Computed values

Task: estimate the SCAN result for WSnC2 (space group P3m1).
Answer: electronic DOS in a window of about ±0.2 eV centered on the Fermi energy 0.238 states/eV per atom and average electron speed at the Fermi level 5.541 10⁵ m/s

Q: What does r²SCAN give for TaTiS3Te (space group P3m1) (on the lattice of TaMoS3Te)?
A: The electronic DOS in a window of about ±0.2 eV centered on the Fermi energy is 0.642 states/eV per atom.

Q: What does GGA-PBE give for Fe3NiB4 (space group Cm) (uniaxial strain ε = +0.5% along [100])?
A: The electronic DOS in a window of about ±0.2 eV centered on the Fermi energy is 0.628 states/eV per atom, the spin polarization near EF is -20.99 %, the largest local spin magnetic moment μ_spin is 1.100 μ_B, the elastic strain energy is 0.169 meV/atom and the uniaxial tensile stress (negative in compression) is 1.291 GPa.

Q: What does PW91 give for LaNiInGa (space group Cmmm)?
A: The electronic DOS in a window of about ±0.2 eV centered on the Fermi energy is 0.748 states/eV per atom.